Computed values

Crystal & Symmetry & Method & Result \\
\hline
NaUO2(AsO4) & P-1 & DFT (r2SCAN) & electric field gradient Vzz at Na 0.72 ×10²¹ V/m²; EFG asymmetry parameter η at the Na site 0.42; absolute value of eQV_zz/h at the sodium nucleus 1.81 MHz; maximum sodium nuclear quadrupole resonance (NQR) frequency 0.931 MHz; electric field gradient Vzz at As -2.27 ×10²¹ V/m²; EFG asymmetry parameter η at the As site 0.86 \\
Rb5Ti2F12 & P1 & r²SCAN+U & TCW -0.23 K \\